1. SrPbTi2O6 in I-42m: DFT (PBE) (remark: doubtful: it includes the strain energy of another functional's geometry) formation energy -2.68 eV per atom
2. Ir3Co5 in Fmm2: SevenNet-0 (machine-learned potential) formation energy 0.06 eV per atom
3. Ge6S3SeTe2 in C2/m: DFT-LDA formation energy -0.21 eV per atom
4. MoAg in R-3m: DFT (PBEsol) formation energy 0.48 eV per atom
5. CuGaSSe in P-6m2: PBE+D3(BJ) formation energy -0.29 eV per atom
6. Pt3NiGeSi3 in Pm: PET-OMat-S (machine-learned potential) formation energy -0.56 eV per atom
7. Ga6N3P2As in P3m1: MACE-MPA-0 (machine-learned potential) formation energy -0.21 eV per atom
8. FeCo3 in P4/mmm: DFT (PBEsol) formation energy 0.03 eV per atom